DFT results

Calculations on SrHfO₃ perovskite with 2 In on Hf sites and 1 oxygen vacancy per 8 f.u. (lowest arrangement found, stress-free, space group Pm, pseudocubic axes a ≤ b ≤ c, single domain at 0 K and fixed strain) with DFT-PBEsol (remark: the same calculation in r2SCAN+rVV10 missed its lab check) yield an avg. static dielectric constant κ of 25.4, a static dielectric constant along a of 28.1, a static permittivity ε_b of 24.0 and a static permittivity ε_c of 24.1.
With PBEsol ΔSCF on r²SCAN+rVV10 geometries, we obtain for a Cl atom (bonded to 3 W of the surface) of reacted SiMe3Cl (split into C3H9Si (on O) and Cl (on W)) on W(110), with half a layer of O in threefold hollows (2×1) (coverage 0.88 per nm²) (remark: its lab check passed, but had no case like this; other products may be lower) a Cl 2p3/2 core-level binding energy relative to E_F (calibrated against one experimental peak) of 199.29 eV.
Calculations on In on the Hf site neighboring F on the O site in monoclinic HfO₂ (on the O site with 3 Hf neighbours at a mean 2.08 Å, net spin 1 μB at charge -1 and 0 μB at charge -2) with HISS (remark: one charge is never the lowest (negative U); it has rearranged away from the named sites) yield a generalised configuration coordinate offset ΔQ between the -1 and -2 charge states of 12.85 amu^½ Å and a maximum atomic displacement between charge states -1 and -2 of 1.71 Å.
With DFT-HSE06, we obtain for K on the As site in monoclinic As₂Se₃ (on the 4e site with 3 Se neighbours at a mean 2.42 Å) (remark: a further charge may be stable) a highest thermodynamically stable charge state of 0.00 e and a lowest stable charge state of -2 e.
Calculations on cyclo[CCH(O)CH₂CH₂CCHCH₂CH₂]* → cyclo[CCCH₂CH₂CCH(O)CH₂CH₂]* + H* on Ir(100) with RPBE//rev-vdW-DF2 yield an energy barrier for the surface reaction from the adsorbed initial state of 0.27 eV.
With r²SCAN on r²SCAN+rVV10 geometries, we obtain for an S atom (in Cl2OS; bonded to O and 2 Cl, and to C of the surface) of reacted SOCl2 (turned into CH3Cl2OS (with CH3 from the slab, on Si)) on α-cristobalite SiO₂(101) surface with 2.4 OSi(CH3)3 and 2.4 OH groups per nm² (coverage 0.61 per nm²) (remark: one of several forms of this termination; other products may be lower; less sure, as electrons probably drifted into a level that the hole pulls down) a Bader charge of S with the core hole (hole charge included) of 0.72 e and an extra electrons in the adsorbate's Bader volumes with the core hole relative to the ground state (overestimate of charge transfer) of 0.54.
With r²SCAN+rVV10, we obtain for AlN(101̄0) + 13.0 Cl/nm² (adsorbed on the bare surface) (0.93 nm² cell) (remark: a rebuilt layer, which a real surface needn't reach) an avg. Bader partial charge, added Cl on 1 Al of -0.81 e and a mean Cl-Al bond distance for added Cl coordinated to 1 Al of 2.113 Å.
Calculations on interstitial O next to a vacancy of Al in Al2La (space group Fd-3m) with DFT-r2SCAN (remark: not checked against measurements) yield a relative formation energy of O (most stable site = 0) under extreme Al-rich conditions, at which a native defect forms at no energy cost of 1.87 eV, a relative formation energy of O (most stable site = 0) under extreme La-rich conditions, at which a native defect forms at no energy cost of 0.55 eV and a formation energy relative to the most stable O site, at the midpoint of the chemical potential range of 1.21 eV.
Calculations on boron trapped by the carbon vacancy in NbC (space group Fm3̄m) (B next to 6 Nb, including the vacancy's formation, B taken from B2H6 with release of H2, removed C referred to the pure element) with PBEsol on rescaled r²SCAN geometries (remark: not checked against measurements; the defect's cell may have distorted, which slightly raises its energy) yield an energy of solution ΔE_sol (ZPE not included) of 0.24 eV and a solution energy E_sol with r²SCAN ZPE of -0.07 eV.
With ωB97M(2) with measured sublimation enthalpies and rev-vdW-DF2's formation energy of the solid, we obtain for the reaction 5 MoO2Cl2(g) + 31/2 SiH3N(CH3)2(g) → Mo5Si3(s) + 5/2 SiCl4(g) + 31/2 CH3NCH2(g) + 10 SiO(g) + 31 H2(g) (remark: the same calculation in ωB97M-V missed its lab check) a heat of reaction at 298 K (ΔH) of 21.75 eV.
Calculations on Al on B's site next to Si on B's site in h-BN (space group P63/mmc) (at the measured lattice, charge -1, atom: Al with 4 N at 1.74 to 2.09 Å, part of the defect) with r²SCAN ΔSCF (remark: such values missed their lab check, which had only other elements) yield an Al 2p core-level shift with respect to Al_B in the 0 charge state of -0.57 eV, an initial-state contribution to the Al 2p core-level shift relative to substitutional Al on the B site in charge state 0 of -0.53 eV and a final-state screening term in ΔE_B(Al 2p) relative to Al_B(q = 0) of -0.04 eV.
With ωB97M-V//ωB97X-D3(BJ), we obtain for the gas-phase dissociation Pd(NH2)(hfac) → Pd(hfac) + NH2 (hfac: hexafluoroacetylacetonato) (remark: not checked against measurements) a bond dissociation energy D_0 of 1.94 eV.